Compound & Symmetry & expt. & Method & Result \\
\hline
($\bar{2}$12)-oriented triclinic Li$_{7}$GaNb$_{2}$O$_{10}$ surface & P$\bar{1}$ & - & DFT-r2SCAN & specific surface energy 0.9 J/m^2 \\
monoclinic Lu$_{4}$HfS$_{8}$ & C2/m & - & r2SCAN+D4 & atomic volume 24 Å³ per atom \\
(001)-oriented orthorhombic Ag$_{47}$BiS$_{24}$ surface & Amm2 & - & DFT-r2SCAN & specific surface energy 0.3 J/m^2 \\
orthorhombic LuRhO$_{3}$ & Pnma & band gap = 2.2 eV (perovskite, approximate value) & DFT-HSE06 & theoretical smallest direct band-gap energy E$_{g}$,dir 2.77 eV \\
(110)-oriented monoclinic Na$_{6}$LiAl$_{3}$Ge$_{2}$O$_{12}$ surface & Pc & - & DFT-r2SCAN & specific surface energy 1.1 J/m^2 \\
(010)-oriented monoclinic Ag$_{3}$PbZn$_{2}$O$_{6}$ surface & C2/m & - & DFT-r2SCAN & specific surface energy 0.7 J/m^2 \\
Ca2PbSnSi2O10 & P21/m & - & DFT-r2SCAN & enthalpy of formation -2.5 eV per atom \\
monoclinic MgSc$_{5}$N$_{6}$ & C2/m & - & DFT-r2SCAN & magnetic moment per atom 0.0 μB/atom \\